DFT results

Crystal	Space group	Method	Result
C15 HfZn2	-	revPBE+D3	Hf spin moment 0.45 μ_B
B2 HfCo	Pm-3m	revPBE+D3	Hf spin moment 0.04 μ_B; Co spin moment 1.02 μ_B